When Ca4O3F2 (space group C2/m) (at 600 K) is calculated with r2SCAN, the median mean free path of heat carriers is 9.5 nm, the median vg of heat-carrying phonons is 3.4 km/s and the median lifetime of the phonons responsible for heat conduction is 2.4 ps.
When NbGaBa2O6 (space group Fm-3m) (600 K) is calculated with r2SCAN, the median mean free path of heat carriers is 11 nm, the median vg of heat-carrying phonons is 3.3 km/s and the median lifetime of the phonons responsible for heat conduction is 3.2 ps.
We ran r²SCAN+rVV10 on MnSr3As3 (space group Pnma) (300 K) and found that its median mean free path of heat carriers is 14 nm, its median vg of heat-carrying phonons is 1.9 km/s and its median lifetime of the phonons responsible for heat conduction is 7.9 ps.
When Ba3Al2N4 (space group Pnna) (at 600 K) is calculated with r2SCAN, the median mean free path of heat carriers is 2.7 nm, the median vg of heat-carrying phonons is 2.3 km/s and the median lifetime of the phonons responsible for heat conduction is 0.68 ps.
We ran r2SCAN on IrRuLaBa3O9 (space group P6_3mc) (300 K) and found that its median mean free path of heat carriers is 2.8 nm, its median vg of heat-carrying phonons is 1.8 km/s and its median lifetime of the phonons responsible for heat conduction is 1.6 ps.